Calculated properties

formula, space group, system, method, remark, isotropic component of the germanium-73 hyperfine tensor [MHz], anisotropic ⁷³Ge hyperfine coupling constant b (A∥ = a + 2b) [MHz]
diamond-cubic Ge, Fd-3m, "N on Ge's site next to Si on Ge's site, at the measured lattice, charge 0, spin 1/2, about Cs symmetry, nucleus: Ge with 4 Ge at 2.44 to 2.45 Å, 2.44 Å from the atom with the most spin", PBEsol on HSE06 geometries, the isotropic part lacks core polarization, -4.11, -1.27
tetragonal germanium(IV) oxide, -, "defect pair of N at the O position and N at the O position, charge -1, spin 1/2, about C1 symmetry, nucleus: Ge with 2 N at 1.83 to 1.91 Å and 4 O at 1.89 to 2.00 Å, 1.91 Å from the atom with the most spin", DD-PBE0 on HSE06 geometries, the isotropic part lacks core polarization, 16.6, 0.45